δ-Ni2Si(100) slab in which one Si atom 3.5 Å below the Ni-terminated surface is replaced by I, iodine atom shifts off its nominal site on relaxing, crystal axes b < a < c by r2SCAN+rVV10 on rescaled rev-vdW-DF2 geometries (remark: the same calculation in rev-vdW-DF2 missed its lab check on pure metals; the clean slab may be magnetic; a host atom moved far off its site) -> substitution energy (I taken from gaseous HI minus ½ H2, Si returned to solid Si) 3.93 eV
C54-TiSi2(111) slab with one Mo atom substituted at the Ti site 1.8 Å below its Si-terminated surface, shortest axis a, longest axis c by RPBE on rescaled rev-vdW-DF2 geometries (remark: the same calculation in rev-vdW-DF2 missed its lab check on pure metals; the clean surface is partly reconstructed) -> substitution energy (Mo taken from solid Mo, Ti returned to solid Ti) 0.67 eV, segregation energy (from the like site 4.7 Å deep, negative if this site is favored) 0.37 eV
substitutional O on one Al site 2.9 Å below the Al-terminated NiAl(100) surface, O displaced from the lattice site after relaxation by RPBE on rescaled rev-vdW-DF2 geometries (remark: the same calculation in rev-vdW-DF2 missed its lab check on pure metals; the clean slab may be magnetic; run without spin, though it may be magnetic; metastable, as a structure with a displaced host atom lies lower) -> substitution energy (O taken from gaseous H2O minus H2, Al returned to solid Al) 2.69 eV
C in place of one Co atom 4.1 Å below the Al/Co-terminated CoAl(110) surface, C relaxes off the site by rev-vdW-DF2 (remark: this method missed its lab check on pure metals) -> substitution energy (C taken from gaseous CH4 minus 2 H2, Co returned to ferromagnetic solid Co) 5.17 eV
one In atom filling a single Si vacancy in the top atomic layer of the Si-terminated (011) facet of PtSi, indexed with b < a < c by BEEF-vdW on rescaled rev-vdW-DF2 geometries (remark: the same calculation in rev-vdW-DF2 missed its lab check on pure metals) -> substitution energy (In taken from gaseous InH3 minus 3/2 H2, Si returned to solid Si) -2.49 eV, segregation energy (from the like site 5.1 Å deep, negative if this site is favored) -1.15 eV
amorphous TiN with one Ti atom replaced by Li, averaged over sites by PBEsol on r2SCAN geometries (remark: not checked against measurements; a learned potential made the glass) -> substitution energy (against bulk Li and bulk Ti) 1.51 eV
substitutional In on one Al site 5.4 Å below the Al-terminated Al3Ti(110) surface by RPBE on rescaled rev-vdW-DF2 geometries (remark: the same calculation in rev-vdW-DF2 missed its lab check on pure metals) -> substitution energy (In taken from gaseous InH3 minus 3/2 H2, Al returned to solid Al) -0.86 eV
F_Ti defect 5.1 Å beneath the Si/Ti-terminated (210) surface of TiSi, axes b < c < a, F relaxes off the site by RPBE on rescaled rev-vdW-DF2 geometries (remark: the same calculation in rev-vdW-DF2 missed its lab check on pure metals) -> substitution energy (F taken from gaseous HF minus ½ H2, Ti returned to solid Ti) 4.25 eV
one Ag atom filling a single Al vacancy in the top atomic layer of the Al-terminated (110) facet of Al3Ta by r2SCAN+rVV10 on rescaled rev-vdW-DF2 geometries (remark: the same calculation in rev-vdW-DF2 missed its lab check on pure metals) -> substitution energy (Ag taken from solid Ag, Al returned to solid Al) 0.70 eV, segregation energy (from the like site 5.3 Å deep, negative if this site is favored) -0.45 eV
Cu(100) slab with a single O-for-Cu substitution at 3.6 Å depth, O displaced from the lattice site after relaxation by BEEF-vdW on rescaled rev-vdW-DF2 geometries (remark: the same calculation in rev-vdW-DF2 missed its lab check on pure metals) -> substitution energy (O taken from gaseous H2O minus H2, Cu returned to solid Cu) 2.64 eV, segregation energy (from the like site 5.4 Å deep, negative if this site is favored) 0.07 eV
one S atom filling a single Al vacancy 4.4 Å beneath the Al/Ir-terminated (110) facet of IrAl by rev-vdW-DF2 (remark: this method missed its lab check on pure metals) -> substitution energy (S taken from gaseous H2S minus H2, Al returned to solid Al) 4.07 eV
Ir(111) slab with a single B-for-Ir substitution at 4.4 Å depth, B displaced from the lattice site after relaxation by RPBE on rescaled rev-vdW-DF2 geometries (remark: the same calculation in rev-vdW-DF2 missed its lab check on pure metals) -> substitution energy (B taken from gaseous BH3 minus 3/2 H2, Ir returned to solid Ir) 0.73 eV